First-principles data

Ag2Al2Se3S (C2), (20-1)-oriented surface, terminated by Ag over S and, on the other side, terminated by Se over Al | r²SCAN | mean surface energy 0.46 J/m² | mean tensile surface stress averaged over directions -0.1 N/m
Ca2P2S6 (P21/c), H at an interstitial site | HSE (remark: further charges may be stable) | transition level above valence band (+1/-1) 2.38 eV | transition level below conduction band (+1/-1) 1.85 eV
Sc2GeS (R-3m), (10-11)-oriented surface, terminated by half a layer of Ge over Sc | r²SCAN | tensile surface stress averaged over directions -0.7 N/m
RbAg3S2 (C2/m), interstitial H, in the growth that favours it most | r2SCAN with HSE06 band edges (remark: further charges may be stable) | formation energy with Fermi level at valence band top (charge +1) 0.47 eV | formation energy with Fermi level at valence band top (charge -1) 2.55 eV